At the HSE06 hybrid DFT level, DyPtPb (space group #216) (remark: not the ground state) shows an electronic DOS in a window of about ±0.2 eV centered on the Fermi energy of 1.831 states/eV per atom, a spin polarization near EF of -74.11 % and a largest single-site spin moment (m_max) of 5.179 μB. At the SCAN level, ZrNbF6 (space group Fm-3m) (remark: doubtful: a missing or small moment may come from starting with too little spin, or none) shows an electronic DOS in a window of about ±0.2 eV centered on the Fermi energy of 1.149 states/eV per atom. According to WC, HfVSi (space group #189) has an electronic DOS in a window of about ±0.2 eV centered on the Fermi energy of 0.951 states/eV per atom, a spin polarization near EF of 56.24 % and a largest single-site spin moment (m_max) of 0.630 μB. At the r2SCAN meta-GGA level, Sr2CuPd3P4 (space group #115) (+1.5% biaxial strain in the (001) plane) (remark: doubtful) shows an electronic DOS in a window of about ±0.2 eV centered on the Fermi energy of 0.382 states/eV per atom and an E_strain of 3.470 meV atom⁻¹. At the MS-PBEl level, tetragonal rutile vanadium dioxide (+2.4% shear strain between [110] and [001]) shows an electronic DOS in a window of about ±0.2 eV centered on the Fermi energy of 0.423 states/eV per atom, a spin polarization near EF of 100 % and a largest single-site spin moment (m_max) of 1.129 μB. According to optB88-vdW, GaAl3N3Sb (space group #8) has an electronic DOS in a window of about ±0.2 eV centered on the Fermi energy of 0.281 states/eV per atom. At the optB86b-vdW level, Sc2Co3Ga (space group R-3m) shows an electronic DOS in a window of about ±0.2 eV centered on the Fermi energy of 1.189 states/eV per atom. According to HSE06 hybrid DFT, MnFe5In4 (space group #123) has an electronic DOS in a window of about ±0.2 eV centered on the Fermi energy of 0.351 states/eV per atom, a spin polarization near EF of -38.00 % and a largest single-site spin moment (m_max) of 3.583 μB. At the vdW-DF level, TaCuTe2 (space group #11) shows an electronic DOS in a window of about ±0.2 eV centered on the Fermi energy of 0.303 states/eV per atom. At the vdW-DF2 level, zinc blende SnGe shows an electronic DOS in a window of about ±0.2 eV centered on the Fermi energy of 0.141 states/eV per atom, a VRH shear modulus G of 21.70 GPa, an elastic stiffness constant C44 of 26.96 GPa, a polycrystalline transverse sound velocity of 2.152 km/s and an elastic Debye temperature θD of 219.3 K. At the r2SCAN meta-GGA level, RbKCo4Te4 (space group #12) (spins alternating (110) planes) shows an electronic DOS in a window of about ±0.2 eV centered on the Fermi energy of 0.533 states/eV per atom and a largest single-site spin moment (m_max) of 1.351 μB. According to rev-vdW-DF2, TaMo2S3Se3 (space group #8) (+0.5% biaxial strain in the (001) plane) has an electronic DOS in a window of about ±0.2 eV centered on the Fermi energy of 0.377 states/eV per atom, an E_strain of 0.275 meV atom⁻¹ and an average of the two in-plane principal stresses (tension taken as positive) of 0.603 GPa.